{"compound": "hexagonal In2MgS4", "space_group": "P63mc", "system": "under uniaxial strain of +1% in the [1-100] direction", "method": "rev-vdW-DF2", "computed band-gap energy [eV]": 0.5}
{"compound": "Cu2As2O7", "space_group": "C2/m", "system": "-0.8% uniaxial strain along [001]", "method": "DFT-LDA", "computed band-gap energy [eV]": 0.0}
{"compound": "triclinic C2F6Hg2O6Se2", "space_group": "P-1", "system": "under an applied pressure of 1.5 GPa", "method": "HSE06+D3", "computed band-gap energy [eV]": 4.2}
{"compound": "monoclinic CuLi7", "space_group": "C2/m", "method": "DFT (PBEsol)", "computed band-gap energy [eV]": 0.0}
{"compound": "trigonal HfS2Se4Ta2", "space_group": "P3m1", "system": "under an applied pressure of 2 GPa", "method": "rev-vdW-DF2", "computed band-gap energy [eV]": 0.0}
{"compound": "rhombohedral Sb2Sn2Sr", "space_group": "R-3m", "method": "DFT-LDA", "computed band-gap energy [eV]": 0.0}
{"compound": "tetragonal AsAu5Ni", "space_group": "P4/mmm", "method": "HISS", "remark": "doubtful: it relaxed to a cell whose proportions differ from the given one's by over 8%", "computed band-gap energy [eV]": 0.0}
{"compound": "HfTiS4", "space_group": "I-4", "method": "B3PW91", "computed band-gap energy [eV]": 2.9}
{"compound": "hexagonal Ga2S3", "space_group": "P61", "method": "hybrid DFT (HSE06)", "computed band-gap energy [eV]": 3.0, "measured": "Ga2S3 (Cc): band gap 3.2 eV"}
{"compound": "BaLa2MgS5", "space_group": "I4/mcm", "system": "+1% uniaxial strain along [110]", "method": "hybrid DFT (HSE06)", "computed band-gap energy [eV]": 2.3}
{"compound": "rhombohedral CdMgNSc", "space_group": "R3m", "method": "GAM", "computed band-gap energy [eV]": 0.0}
{"compound": "Ce2S2Te", "space_group": "P-3m1", "system": "on the lattice of Lu2S2Te", "method": "mTASK", "computed band-gap energy [eV]": 0.0}